Computed values

With LAK on r2SCAN geometries, we obtain for InGaZnO4 (R3m) with La on 11.1% of the Ga sites (1.4×10²¹ cm⁻³) (crystal with Ga and Zn in separate layers, periodic array of neutral dopants, at the undoped r2SCAN lattice, no spin-orbit coupling) (remark: not checked against measurements) a CB group velocity divided by that of the pristine host, corrected for supercell folding and taken at the level one electron per impurity atom would reach of 0.99, a spectral weight of the unfolded conduction band at the hypothetical E$_{F}$ for n = N$_{dopant}$ of 90 %, a La contribution to the conduction band at the energy reached by filling it with one electron per dopant of 1.9 % and a contribution of the replaced host atom to the conduction band before doping, at the Fermi level for one electron per dopant of 1.9 %.